DFT results

Crystal	Symmetry	Functional	Remark	Incompressibility [GPa]
ScNa2SbSe4	No. 10	PET-OMat-S+D3(BJ) (machine-learned potential)	-	45
CuFeSb2Te2	No. 26	PET-OMat-S (machine-learned potential)	not the ground state	44
ordered Cs1.5K0.5AgSb0.5As0.5	No. 6	DFT-PBEsol	-	17
MgAg2TiS4	I-4	PET-OMAD-S (machine-learned potential)	-	63
Cd2Ta8C4AsP	No. 44	PET-MAD-S 1.6 (machine-learned potential)	-	159
intermetallic Cr3Rh4	No. 12	DFT-PBEsol	-	277
intermetallic PtAl3InGa	No. 24	MACE-MPA-0 (machine-learned potential)	-	77
ordered CdSe0.25S0.25Te0.5	No. 82	DFT-HSE06	-	47
barium magnesium yttrium oxide (BaMgY2O5)	No. 71	SevenNet-0 (machine-learned potential)	-	123
Ba3GeO	No. 221	MACE-MPA-0 (machine-learned potential)	-	41
intermetallic Zr2VCo3	No. 194	SevenNet-l3i5 (machine-learned potential)	-	164
Sr3PSb	No. 59	DFT-PBEsol	-	37
La8Ge3Se5	No. 166	PET-OMat-S (machine-learned potential)	-	60
intermetallic Ag2Cu7	No. 71	EAM (force field)	-	132
In3P2As	No. 186	DFT-PBEsol	-	63
SnZnCs2TeSe3	No. 8	DFT-PBEsol	-	20
intermetallic NbVW2	No. 216	DFT-PBEsol	-	256
intermetallic Co2Ga3	No. 164	HSE12s	-	163
SrAuZn2Sn	I4mm	PET-OMat-S (machine-learned potential)	-	53
aluminum selenide (Al2Se5)	No. 9	PET-MAD-S 1.6+D3(BJ) (machine-learned potential)	-	21
intermetallic Sc2Cu2Bi	No. 127	DFT-PBEsol	-	90
BaSrZnSeO6	F-43m	MACE-MPA-0 (machine-learned potential)	-	120
intermetallic Ti5MoZn4	No. 123	DFT-PBEsol	-	134
intermetallic Y4ScAu5	No. 123	SevenNet-l3i5 (machine-learned potential)	-	88